crystal	space group	case	method	remark	result
tetragonal Al2CoCu2	I4/mmm	-	hybrid DFT (HSE06)	-	DOS within ~0.2 eV of EF 0.262 states/eV per atom; DOS spin polarization near EF -19.19 %; maximum local spin moment 2.254 Bohr magnetons
tetragonal HfSc2Zn3	P4/mmm	-	DFT (r2SCAN)	-	DOS within ~0.2 eV of EF 0.766 states/eV per atom; isotropic shear modulus μ (Hill approximation) 49.13 GPa; VRH-averaged elastic modulus E 125.6 GPa; C11 125.5 GPa; C12 79.41 GPa; C13 78.70 GPa
FeCo3Ni3	I4mm	-	DFT (LDA)	-	DOS within ~0.2 eV of EF 0.995 states/eV per atom; DOS spin polarization near EF -45.80 %; maximum local spin moment 2.304 Bohr magnetons
rhombohedral CoFeMnNi	R3m	-	DFT (PBEsol)	-	DOS within ~0.2 eV of EF 1.406 states/eV per atom; mean Fermi velocity ⟨vF⟩ 2.533 10⁵ m/s; DOS spin polarization near EF -6.28 %; maximum local spin moment 2.047 Bohr magnetons
rhombohedral As2PtRb4	R-3m	-	DFT (LDA)	-	DOS within ~0.2 eV of EF 0.893 states/eV per atom; isotropic shear modulus μ (Hill approximation) 8.29 GPa; VRH-averaged elastic modulus E 22.11 GPa; C11 34.18 GPa; C12 18.99 GPa; C13 12.53 GPa
orthorhombic MoS3	Imma	-	DFT (r2SCAN)	-	DOS within ~0.2 eV of EF 0.678 states/eV per atom
bcc Ta	-	-0.5% biaxial strain parallel to (111)	hybrid DFT (HSE06)	-	DOS within ~0.2 eV of EF 1.065 states/eV per atom; mean Fermi velocity ⟨vF⟩ 7.110 10⁵ m/s; strain energy per atom 0.486 meV atom⁻¹; mean in-plane stress σ∥ (positive = tensile) -1.433 GPa
L12 Rh3Ti	-	-	hybrid DFT (HSE06)	doubtful: the k-mesh, or the interpolation on it, may be too coarse	DOS within ~0.2 eV of EF 0.556 states/eV per atom
V7Cu	Im-3m	-	BEEF-vdW	-	DOS within ~0.2 eV of EF 1.399 states/eV per atom; isotropic shear modulus μ (Hill approximation) 50.50 GPa; VRH-averaged elastic modulus E 138.5 GPa; C11 257.2 GPa; C12 139.9 GPa; C44 45.69 GPa
Rh4Co5Ni	P-6m2	-	BEEF-vdW	-	DOS within ~0.2 eV of EF 1.250 states/eV per atom; DOS spin polarization near EF -14.61 %; maximum local spin moment 1.779 Bohr magnetons
Fe2Si	P-3m1	+0.8% uniaxial strain along [0001]	DFT (LDA)	-	DOS within ~0.2 eV of EF 0.648 states/eV per atom; DOS spin polarization near EF 38.56 %; maximum local spin moment 2.427 Bohr magnetons; spin-orbit-induced magnetic anisotropy energy (positive for an easy axis) -0.044 meV atom⁻¹; volumetric magnetocrystalline anisotropy Kmc (positive for easy axis, negative for easy plane) -0.692 MJ/m³; local orbital moment on the most magnetic species 0.016 Bohr magnetons
NTi2Zn MAX phase	-	[0001]–[11-20] shear strain: +3.38%	vdW-DF-cx	-	DOS within ~0.2 eV of EF 0.557 states/eV per atom